Computed values

According to PBEsol, RuGaO3 in R-3 has a theoretical density of 7.135 g/cm³, a mean nearest-neighbour distance of 1.941 Å, a cell length a of 4.969 Å, a unit cell dimension c of 14.29 Å and an average distance from the Ga site to its 6 nearest neighbors of 2.008 Å.

According to r2SCAN, Y2CoNi in P4/mmm has an atomic volume of 19.3 Å^3/atom.

According to LAK, Ru3Ni2Al5 in P2/m has a density of states within about 0.2 eV of the Fermi energy of 0.210 states/eV per atom.

At the optB88-vdW level, Sr2Se3 in P-1 shows a computed energy gap of 1.04 eV.

According to optB86b-vdW, FeNi7B4 in Cmm2 (remark: doubtful: it includes the strain energy of another functional's geometry) has a formation energy per atom of -0.28 eV/atom.

When unstrained HfO2 (amorphous) is measured, the band gap is 5.7 eV (electron energy loss spectroscopy). At the GLLB-SC level, HfO2 (hafnium oxide) in Pbcn (under uniaxial strain of -0.75% in the [001] direction) shows a computed energy gap of 7.96 eV.

At the SevenNet-0 (machine-learned potential) level, K3SeO4F in I4/mcm shows an atomic volume of 18.1 Å^3/atom.

According to PBEsol, La2CoGa10 in I4/mmm has a formation energy per atom of -0.50 eV/atom.